CoPt3Ni2 [Cmmm, No. 65]; PBEsol; wavenumber of the lowest-lying optical phonon at the Brillouin zone centre (negative if imaginary): 84.19 1/cm